Simulation summary

When a Si0.09375Ge0.90625/Hg0.3125Zn0.6875S heterostructure on a (110) Ge substrate is calculated with HSE06+SOC, the Ev(Si0.09375Ge0.90625) - Ev(Hg0.3125Zn0.6875S) is 1.60 eV, the calculated Eg(Si0.09375Ge0.90625) is 0.749 eV and the calculated Eg(Hg0.3125Zn0.6875S) is 1.91 eV. We ran a dielectric-dependent hybrid+SOC on β-In0.25Ga1.75O3/β-Ga2O3 on β-Ga2O3(010) (remark: this method failed a lab check: barrier for holes) and found that its Ev(β-In0.25Ga1.75O3) - Ev(β-Ga2O3) is -0.0427 eV. We ran a dielectric-dependent hybrid+SOC on β-Al1.25In0.5Ga0.25O3/β-Al0.5Ga1.5O3 on β-AlGaO3(010) (remark: this method failed a lab check: barrier for holes) and found that its Ev(β-Al1.25In0.5Ga0.25O3) - Ev(β-Al0.5Ga1.5O3) is -0.223 eV. We ran HSE06+SOC on a ZnS0.4375Te0.5625/AlAs0.625Sb0.375 heterostructure on a (110) AlAs0.625Sb0.375 substrate and found that its Ev(ZnS0.4375Te0.5625) - Ev(AlAs0.625Sb0.375) is -0.432 eV, its calculated Eg(ZnS0.4375Te0.5625) is 1.86 eV and its calculated Eg(AlAs0.625Sb0.375) is 1.57 eV.